Simulation summary

a normal near-interface Hf-O bond in the o-Hf0.5Zr0.5O2(100) on a-SiO2 system (0.2 Å into the orthorhombic Hf0.5Zr0.5O2 from interface 1, total charge 0, reaction: among the atoms of Hf-O + HF, a step that breaks Zr-O, Hf-O, Hf-O, Hf-O, Si-O and F-H and forms Zr-O, Hf-O, Hf-O, Si-F and O-H) was studied in RPBE + transition-state theory with a kT/h prefactor (remark: one path at one site in one model; a more direct path may be much lower; an end point may not be fully relaxed; not checked against measurements), where its order of magnitude, log10(k/s⁻¹), of the forward rate with zero-point vibrational energy correction at 125 °C equals -3.4 and its order of magnitude, log10(k/s⁻¹), of the forward rate with zero-point vibrational energy correction at 400 °C equals 3.5. a near-interface Si dangling-bond defect backed by one Si and two O in SiO2 on Si(111) (1.4 Å into the amorphous SiO2 from interface 1, total charge +1, reaction: Si-H + H in a bond of the channel → bare Si + H2) was studied in HSE06 + transition-state theory with a kT/h prefactor (remark: one path at one site in one model; the reactants have a lower arrangement; this method missed its lab check), where its order of magnitude, log10(k/s⁻¹), of the forward rate with zero-point vibrational energy correction at 125 °C equals -1.3 and its order of magnitude, log10(k/s⁻¹), of the forward rate with zero-point vibrational energy correction at 400 °C equals 4.8. Within HISS + transition-state theory with a kT/h prefactor, a Ge dangling bond back-bonded to three O atoms near the GeO2/Ge(001) interface (3.7 Å into the amorphous GeO2 from interface 2, total charge 0, reaction: Ge-Cl + H2O → Ge-OH + HCl) (remark: one path at one site in one model; not checked against measurements) is found to have an order of magnitude, log10(k/s⁻¹), of the forward rate with zero-point vibrational energy correction at 125 °C of 5.4, an order of magnitude, log10(k/s⁻¹), of the forward rate with zero-point vibrational energy correction at 400 °C of 8.7, a base-10 logarithm of the reverse rate constant (s⁻¹) including zero-point energy at 125 °C of -1.3 and a base-10 logarithm of the reverse rate constant (s⁻¹) including zero-point energy at 400 °C of 4.7.